First-principles data

Q: What does DFT (PBE) give for Ge2SeTe (R-3m, No. 166)?
A: The V/N is 25.1 Å^3/atom.

Q: What does GFN1-xTB (tight binding) give for SnBi2Te4 (I-4m2, No. 119)?
A: The V/N is 30.3 Å^3/atom.

Q: What does PET-OMat-S (machine-learned potential) give for AlGaBi2 (P3m1)?
A: The V/N is 33.8 Å^3/atom.

Task: estimate the MACE-MPA-0 (machine-learned potential) result for Ti3Co2Ni2Si5 (Pmm2, No. 25) (ε_biax = +3% in the (001) plane).
Answer: V/N 14.5 Å^3/atom